compound & symmetry & functional & remark & formation energy from the elements [eV/atom] \\
\hline
ordered Mg$_{0.5}$Cd$_{0.5}$S & No. 156 & DFT-r2SCAN & - & -1.25 \\
RhPdP & No. 129 & SevenNet-l3i5 (machine-learned potential) & - & -0.63 \\
RuPdAs & No. 216 & WC & doubtful: it includes the strain energy of another functional's geometry & -0.09 \\
Ag$_2$HgSiSe$_4$ & No. 121 & DFT-PBEsol & - & -0.21 \\